monoclinic V₃(PO₄)₄ (P2₁/c)
functional: r²SCAN+U
heat of formation: -2.45 eV/atom

hexagonal Y₃CuIn₅ (P-62m)
functional: r2SCAN
stiffness coefficient c11: 104 GPa
stiffness coefficient c12: 60.2 GPa
stiffness coefficient c13: 46.2 GPa
stiffness coefficient c33: 112 GPa
stiffness coefficient c44: 55.0 GPa

hexagonal RaGa₂O₄ (P6₃22)
functional: r2SCAN
E_hull: 8 meV per atom
E_coh: 5.04 eV/atom
calculated density: 6.18 g/cm3
formation energy with SOC: -2.397 eV/atom

trigonal CaMgPuO₆ (P-31c)
functional: r2SCAN
heat of formation: -2.49 eV/atom